First-principles data

a-GaZnO (Ga:Zn = 1:1), Zn atom (with a share of the trapped electrons; neighbours O at 1.93, 2.01 and 2.05 Å; nearest metal Ga at 2.50 Å; 2.74 Å from the defect) at interstitial H (charge -1; as a hydroxyl; nearest metals Zn at 2.4 Å, Zn at 2.4 Å, Zn at 2.6 Å, Zn at 2.7 Å and Zn at 3.2 Å) by LAK on r2SCAN geometries (remark: such values missed their lab check; a learned potential made the glass; metals trap two of the electrons; includes a lasting rearrangement of the glass) → quadrupole coupling C_Q of ⁶⁷Zn 16.8 MHz, field-gradient asymmetry η 0.61
aqueous reaction Si(NH2)2(OH)-NH2 + H2F3⁻ (Si–N scission, SiN_x cluster model), 3 further explicit waters, etchant at 1 mol/L, associative path by LC-ωPBE-D3(BJ)/SMD//B3LYP-D4 (remark: this method missed its lab check; ωB97M-V's Si-N barriers are far below those from measured etch rates) → Gibbs energy barrier at 25 °C (largest rise from the reactants or any minimum reached first, even off the path) 36.1 kJ/mol, log10 of the Eyring rate per bond in s⁻¹ (25 °C, 1 mol/L of etchant) 6.5
a-GaZnO (Ga:Zn = 2:1), O atom (neighbours Ga at 1.87 Å (which has 4 O), Ga at 1.89 Å (4 O), Ga at 1.92 Å (3 O); 3.18 Å from the defect) at an O vacancy holding one H (charge 0; as H on metal; the missing O was bonded to 2 Ga and 1 Zn; nearest metals Ga at 1.8 Å, Ga at 2.0 Å, Zn at 2.4 Å, Ga at 3.6 Å and Ga at 3.6 Å) by r2SCAN (remark: a learned potential made the glass; it may ionize in a larger cell; this form is never the stable one in HSE06) → net s spin on the atom (in its PAW sphere) 0.010 electrons, net p spin on the atom (in its PAW sphere) 0.034 electrons
rutile SnO2 (space group P42/mnm), Nb on Sn's site next to a vacancy of Sn, charge -2, spin 1/2, about C1 symmetry, nucleus: O with 2 Sn at 2.06 to 2.10 Å, with the most spin by HSE06 → principal ¹⁷O hyperfine value (smallest in size) 81.2 MHz, principal ¹⁷O hyperfine value (middle in size) 85.3 MHz, principal ¹⁷O hyperfine value (largest in size) -317 MHz, core-polarization part of the isotropic ¹⁷O hyperfine coupling 114 MHz
monoclinic zirconium dioxide (space group P2_1/c), F at the O position neighboring a F interstitial (F_O–F_i), charge -1, spin 1/2, on the O site with 3 Zr at a mean 2.09 Å, about C1 symmetry, nucleus: Zr with 6 O at 2.03 to 2.30 Å and 1 F at 2.34 Å, 3.42 Å from the atom with the most spin by r2SCAN on HSE06 geometries (remark: not checked against measurements) → quadrupole coupling eQVzz/h of ⁹¹Zr -42.0 MHz
Mo (molybdenum) (space group Im-3m), Al-H pair (Al on Mo's site and interstitial H), 108-site supercell, 3.62 Å apart, sharing 1 host neighbour, H beside 4 Mo by r2SCAN (remark: not checked against measurements) → binding energy (positive if they attract) 0.049 eV
Si(100)(2×1) with 0.5 ML OH and 0.5 ML H paired on each dimer, with OH confined to one side of the row, surface O atom (bonded to H and Si, and to Hf of the adsorbate; donating an H bond to N; 0.1 Å above the adsorbate-free surface's top heavy atom) beside intact adsorbed Hf(NEtMe)4, coverage 0.42 per nm² by PBEsol ΔSCF on r2SCAN+rVV10 geometries (remark: its lab check passed, but had no case like this; the surface is metastable, as it has a lower form; at best metastable, as a reacted form is lower) → core-level O 1s binding energy (from the vacuum level of the adsorbate-free surface, calibrated to one measured line) 535.97 eV
B-niobium(V) oxide (space group C2/c), Fe at the Nb position (Fe_Nb) by DD-RSH-CAM (remark: less sure for a partly filled d or f shell; this method missed its lab check) → transition level above valence band (-2/-3) 4.36 eV, transition level below conduction band (-2/-3) 0.45 eV
TiN(111) slab capped by a complete layer of NH in place of the next N plane, surface N atom (bonded to H and 3 Ti, and to Hf of the adsorbate; donating an H bond to Cl; 0.1 Å above the adsorbate-free surface's top heavy atom; one of 2 alike) beside intact adsorbed HfCl4, coverage 1.08 per nm² by r2SCAN ΔSCF on r2SCAN+rVV10 geometries (remark: its lab check passed, but had no case like this; an idealized termination) → core-level N 1s binding energy (from the Fermi level, calibrated to one measured line) 396.93 eV, core-level N 1s binding-energy shift (relative to the substrate's own line) -0.29 eV, initial-state part of the N 1s shift (relative to the substrate's own line) -0.83 eV, final-state (screening) part of the N 1s shift (relative to the substrate's own line) 0.54 eV
InP (indium phosphide) (space group F-43m), P vacancy at the In core of the 30° Shockley partial, Burgers vector 1/6⟨112⟩, line along ⟨110⟩, glide plane (111), core structure: glide set, with its core atoms paired along the line, one defect per 16.7 Å of line by HSE06 on r2SCAN geometries (remark: the same calculation in r2SCAN missed its lab check in Si; the core shifts or is rebuilt, so it depends on the defects' spacing; includes the potential of a charged line, which depends on the cell) → binding energy to the dislocation (positive if they attract, Fermi level 0.83 eV above the valence band) 1.03 eV, binding energy to the dislocation (positive if they attract, Fermi level 1.33 eV above the valence band) 1.04 eV
gas-phase reaction Ni(PF3)3 → Ni(PF3)2 + PF3 by a collision-limit estimate on ωB97M-V//PBE0-D3(BJ) (remark: not checked against measurements) → log10 of an upper bound on the high-pressure rate constant in s⁻¹ (200 °C) 3.3, log10 of an upper bound on the high-pressure rate constant in s⁻¹ (300 °C) 6.0, log10 of an upper bound on the high-pressure rate constant in s⁻¹ (400 °C) 7.9
Zr(N(CH3)2)4 adsorbed on Al-terminated D023-ZrAl3(110) by r2SCAN+rVV10//rev-vdW-DF2 (remark: the same calculation in rev-vdW-DF2 missed its lab check) → adsorption energy (negative if bound) -2.82 eV, formation energy (against Zr(s), CH4(g), NH3(g) and H2(g)) 3.94 eV
a-InZnO (In:Zn = 2:1), O atom (bonded to 2 In and 2 Zn at 2.00 to 2.22 Å), defect-free, quenched sample 4 by HSE06 on r2SCAN geometries (remark: such values missed their lab check; a learned potential made the glass) → quadrupole coupling C_Q of ¹⁷O 2.01 MHz
SiHCl3 on Ni-terminated δ-Ni2Si(100) (b < a < c setting) with 2.9 CH2CHCH2 nm⁻² preadsorbed, 1.05 nm² cell by optB88-vdW//rev-vdW-DF2 (remark: the same calculation in rev-vdW-DF2 missed its lab check on clean surfaces; the layer rearranges into a higher form than its reference, and a lower one may exist; a pose with a barely broken bond is lower; an adsorbed state may be short-lived) → adsorption energy (negative if bound) -0.74 eV
Ga2O3 (amorphous), O atom (bonded to 3 Ga at 1.86 to 1.90 Å) (the 2nd highest in coupling of 4 such), defect-free, quenched sample 7 by r2SCAN (remark: such values missed their lab check; a learned potential made the glass) → quadrupole coupling C_Q of ¹⁷O 6.02 MHz, field-gradient asymmetry η 0.22
Ta (tantalum) (space group Im-3m), dissolved Fe by optB86b-vdW on r2SCAN geometries (remark: the same calculation in r2SCAN missed its lab check) → equilibrium activation energy of diffusion as an interstitial, from its most stable site 2.78 eV
4H-SiC(11-20) surface covered with nitrided SiO2, O atom (bonded to 2 Si at 1.59 to 1.74 Å with an angle of 128°; 2.2 Å from the defect's centre; 4.0 Å into the amorphous SiO2 from the interface) at interstitial H (charge -1; 3.5 Å into the amorphous SiO2 from the interface) in a stack by r2SCAN ΔSCF on HSE06 geometries (remark: atoms' shifts narrowly missed their lab check; one small model of the interface) → core-level O 1s binding-energy shift (relative to the same atom without the defect) -2.42 eV
Si3H8* → SiH3SiH2* + SiH3* on NbSi2(10-12) with Si termination and a CH3 precoverage of 7.8 per nm², 1.53 nm² cell by harmonic transition-state theory on RPBE//rev-vdW-DF2 (remark: the surface itself rearranges; it may split as it lands; the saddle has no imaginary mode on a rigid slab; the layer rearranges into a higher form than its reference, and a lower one may exist; may include a further rebuilding of the surface; further bonds break past the saddle; the reactant is unbound in this method, so this means little) → log10 of the forward rate constant in s⁻¹ (200 °C) -11.6, log10 of the forward rate constant in s⁻¹ (300 °C) -7.9, log10 of the forward rate constant in s⁻¹ (400 °C) -5.2
SiO2(101) (α-cristobalite, 4.9 single silanols/nm²), band of the Si-O stretch of OH bonded to Hf and Si (one mode per cell) at the reacting site before the step O-HfCl3* + MeOH → O-HfCl2(OMe)* + HCl (earlier: HfCl4 binds at O-H and loses Cl as HCl), 1.6 nm² cell by rev-vdW-DF2 (remark: such values missed their lab check in r2SCAN+rVV10; less sure, as it couples to atoms that were held) → harmonic wavenumber 800 cm-1
the reaction CHCHCCO* → CHCHC* + CO* on Rh(100) by harmonic transition-state theory on rev-vdW-DF2 (remark: this method missed its lab check on barriers) → log10 of the forward rate constant in s⁻¹ (200 °C) 7.6, log10 of the forward rate constant in s⁻¹ (300 °C) 8.6, log10 of the forward rate constant in s⁻¹ (400 °C) 9.3, log10 of the backward rate constant in s⁻¹ (300 °C, per site at unit coverages) 3.1
monoclinic hafnia (space group P2_1/c), Al at the Hf position neighboring a Cu interstitial (Al_Hf–Cu_i), charge +3, spin 1/2, about C1 symmetry, nucleus: Hf with 7 O at 2.02 to 2.21 Å, 2.18 Å from the atom with the most spin by r2SCAN on HSE06 geometries (remark: the isotropic part lacks core polarization) → isotropic ¹⁷⁷Hf hyperfine coupling a -15.9 MHz, axial ¹⁷⁷Hf hyperfine coupling b (A∥ = a + 2b) 0.62 MHz
amorphous In2O3, O atom (of a hydroxyl; neighbours In at 2.20 Å (which has 5 O), In at 2.27 Å (4 O), In at 2.27 Å (6 O); H at 1.028 Å; 1.03 Å from the defect) at interstitial H (charge -1; as a hydroxyl; nearest metals In at 2.5 Å, In at 2.6 Å, In at 2.8 Å, In at 2.9 Å and In at 3.3 Å) by r2SCAN ΔSCF (remark: a learned potential made the glass; it may ionize in a larger cell; metals trap two of the electrons, and in HSE06 such forms are almost never as stable as charge +1; without the cell's charged background, about 0.2 eV higher per unit of positive charge) → core-level O 1s binding-energy shift (relative to its element's mean in the defect-free film) 0.84 eV
originally bare (1-102) face of alpha-Al2O3 after uptake of 4.1 HF molecules per square nanometer, removal of one surface atom as AlF3(g), 1.22 nm² cell by RPBE//r2SCAN+rVV10 (remark: not checked against measurements; an upper bound) → removal energy (at the easiest site found, with any ligands taken from the surface) 4.86 eV
gaseous ZrBr3, name: zirconium tribromide by binary-encounter-Bethe (BEB) theory on G0W0 levels//ωB97X-D3(BJ) (remark: not checked against measurements) → total electron-impact ionization cross section at 10 eV 0.220 Å², total electron-impact ionization cross section at 12 eV 0.921 Å², total electron-impact ionization cross section at 15 eV 4.25 Å², total electron-impact ionization cross section at 20 eV 8.80 Å², total electron-impact ionization cross section at 30 eV 13.9 Å², total electron-impact ionization cross section at 50 eV 17.2 Å²